We ran B3LYP-D4/C-PCM with no outer waters on aqueous [WO3(C2H4NO2)2]²⁻ (distorted octahedral, singlet, ligand bound by 2 amine N and 1 carboxyl O; ligand, in any protonation state: glycinate) and found that its bond length r(N-H) at the H bearing the most positive charge is 1.021 Å, its E_ZPE is 392.9 kJ mol⁻¹ and its number of atoms directly bonded to the tungsten atom is 6.